{"formula": "MoSi2", "sg": "I4/mmm, #139", "case": "substitutional O (O_Mo) in the off-centre configuration", "xc": "RPBE", "remark": "not checked against measurements", "formation energy above that of the most favorable O site, at the Mo-rich extreme where the formation energy of a native defect falls to zero [eV]": 3.55, "formation energy above that of the most favorable O site, at the Si-rich extreme where the formation energy of a native defect falls to zero [eV]": 0.00, "formation energy relative to the most stable O site, at the midpoint of the chemical potential range [eV]": 0.00}
{"formula": "bare Mo(110)", "case": "Ru atom (in O2Ru; bonded to 2 O, and to 4 Mo of the surface) of reacted RuO4 (split into ORu (on Mo) and 3 × O (on Mo)), coverage 0.89 per nm²", "xc": "PBEsol ΔSCF on r2SCAN+rVV10 geometries", "remark": "not checked against measurements; other products may be lower; less sure for a transition metal in a compound", "EB(Ru 3d5/2) + Φ(adsorbate-free surface) − EB(Ru 3d5/2 of Ru bonded to 4 O in gas-phase RuO4) [eV]": -10.85}
{"formula": "gaseous InCl2I⁺", "case": "doublet, cation of: dichloroiodoindium", "xc": "ωB97X-D3(BJ)", "In Hirshfeld charge [e]": 0.74, "partial charge per Cl atom (Hirshfeld) [e]": -0.10, "I Hirshfeld charge [e]": 0.46, "integrated spin density on the In atom (Hirshfeld partitioning)": 0.02, "spin population (Hirshfeld) of each chlorine atom": 0.01, "integrated spin density on the I atom (Hirshfeld partitioning)": 0.97}
{"formula": "clean amorphous InGaZnO4 surface", "case": "N atom (bonded to 2 C and Ta, and to Ga of the surface) of intact adsorbed Ta(NMe2)5, surface coverage 0.86 nm⁻²", "xc": "PBEsol ΔSCF on r2SCAN+rVV10 geometries", "remark": "not checked against measurements; one small patch, and a learned potential made the glass; partly dissociated, with a bond stretched by over 18%; at best metastable, as a reacted form is lower; a bond of the surface opens", "core-level N 1s binding-energy shift (relative to N bonded to 2 C and Ta in gaseous Ta(NMe2)5, 1.45, 1.45 and 1.98 Å from its heavy neighbours) [eV]": 0.84}
{"formula": "hexagonal GaN", "case": "vacancy–hydrogen complex (v_N–H_i), lowest-energy configuration for each charge state", "xc": "DD-r2SCAN", "remark": "not checked against measurements", "lowest principal value of the force dipole tensor at defect charge q = 0 (positive when it dilates the crystal) [eV]": -3.4, "intermediate eigenvalue of the elastic dipole tensor in charge state 0 (positive for lattice expansion) [eV]": 0.1, "largest eigenvalue of the defect force-dipole tensor at charge 0 (positive when the defect expands the lattice) [eV]": 10.2}
{"formula": "S incorporated on an interfacial Sc lattice site in a commensurate Al3Sc(111)/Ru(0001) heterostructure", "case": "interfacial solute density of one atom per 0.87 nm², 3:13 surface cells in coincidence at 16.1°, ruthenium layer strained by 2.7% and 2.7%", "xc": "PBEsol", "remark": "the same calculation in r2SCAN missed its lab check; an idealized interface, with no sites tried inside the Ru; the conductor would break within itself first", "Rice-Wang change in work of separation per solute atom, solute on the Al3Sc fracture surface (negative if embrittling) [eV]": -0.31}
{"formula": "Si(100)-(2×1):H with one H on each dimer atom", "case": "etch step (*Si)SiF3 + HF(g) + H2O(g) → *SiH + H2O(g) + SiF4(g) (HF breaking the last Si-Si back bond, with H2O as the proton's relay; once the site has reacted with 2 HF), 1.18 nm² surface cell", "xc": "ωB97M-V//r2SCAN+rVV10 with a CCSD(T) cluster correction", "remark": "not checked against measurements", "E_ads of both molecules together before reaction (negative if bound) [eV]": -0.77, "reaction energy at infinite separation of both reactants and products [eV]": -1.54, "reaction energy from the separated reactants to the adsorbed products, before desorption [eV]": -2.02, "E_des,total (both gaseous products) [eV]": 0.49}
{"formula": "an isolated pair of neutral Si and Bi atoms", "case": "lowest electronic state found, classical scattering by the repulsive part of the potential, by centre-of-mass energy", "xc": "scalar-relativistic Hartree-Fock", "remark": "not checked against measurements", "σm at 100 eV [Å²]": 4.43, "σm at 300 eV [Å²]": 2.68, "σm at 1000 eV [Å²]": 1.42, "σm at 3000 eV [Å²]": 0.708}
{"formula": "3C-SiC", "sg": "F-43m", "case": "vacancy of C next to a vacancy of Si, 3C polytype, charge 0, spin 1, about C3v symmetry, nucleus: Si with 4 C at 1.88 to 1.89 Å, 4.67 Å from the atom with the most spin, mean of 6 alike", "xc": "r2SCAN on HSE06 geometries", "site spin magnetisation (Voronoi-cell integration) [electrons]": 0.005}
{"formula": "bare Cu(111) surface", "case": "reaction HfCp(NMe2)3 → C11H22HfN3* + H* (by C-H scission; HfCp(NMe2)3 = (cyclopentadienyl)tris(dimethylamido)hafnium) at a full inhibitor layer of pyridine (bound by pyridine → C5H4N* + ½ H2; 4.7 per nm²), less one molecule per cell,, surface cell area 1.48 nm², p = 10 Pa", "xc": "transition-state theory on optB88-vdW//r2SCAN+rVV10", "remark": "not checked against measurements; a product has no bond to the surface, and might desorb; with estimated vibrations", "decadic logarithm of the reverse reaction rate constant, k in s⁻¹, at 250 °C": 9.5}
{"formula": "an isolated pair of neutral Na and Rh atoms", "case": "lowest electronic state found, head-on collision, by centre-of-mass energy", "xc": "scalar-relativistic CCSD(T)", "remark": "not checked against measurements", "r_min(E = 1 eV) [angstrom]": 1.889, "r_min(E = 3 eV) [angstrom]": 1.720, "r_min(E = 10 eV) [angstrom]": 1.451, "r_min(E = 30 eV) [angstrom]": 1.213, "r_min(E = 100 eV) [angstrom]": 0.954, "r_min(E = 300 eV) [angstrom]": 0.713}
{"formula": "freestanding nanosheet of polar Pmn2_1-phase HfO2 with (101) faces and 5 cation layers", "case": "indexed with a = 3.4 Å, b = 5.1 Å, c = 3.8 Å, no adsorbates, positive and negative faces defined by the polarization of the unrelaxed slab", "xc": "r2SCAN+rVV10", "remark": "not checked against measurements; the film left that phase as it relaxed, and what it became depends on the search", "d_1,2 (cation layers numbered from the P+ surface) [angstrom]": 2.649, "d_2,3 (cation layers numbered from the P+ surface) [angstrom]": 2.649, "d_3,4 (cation layers numbered from the P+ surface) [angstrom]": 2.627, "d_4,5 (cation layers numbered from the P+ surface) [angstrom]": 2.718}